Calculated properties

| Compound | Case | Functional | Remark | Result |
|---|---|---|---|---|
| Ga2O3 in the amorphous state | Ga atom (bonded to 4 O at 1.81 to 1.94 Å), quenched structure 7, no defects | LAK on r²SCAN geometries | such values missed their lab check; a learned potential made the glass | C_Q(⁷¹Ga) 14.7 MHz |
| an O vacancy near the interface of SiO2 on the polar faces of Al0.25Ga0.75N | 1.1 Å into the amorphous SiO2 from interface 2, the N face, (000-1), of Al0.25Ga0.75N against SiO2, total charge 0, reaction: Si-Si + H2 → Si-H + H-Si | r²SCAN + transition-state theory with a kT/h prefactor | one path at one site in one model; not checked against measurements | decadic logarithm of the forward rate constant in 1/s, corrected for zero-point energy, at 125 °C -18.3; decadic logarithm of the forward rate constant in 1/s, corrected for zero-point energy, at 400 °C -5.3; common logarithm of the zero-point-corrected back-reaction rate in s⁻¹ at 125 °C -8.0; common logarithm of the zero-point-corrected back-reaction rate in s⁻¹ at 400 °C 0.8 |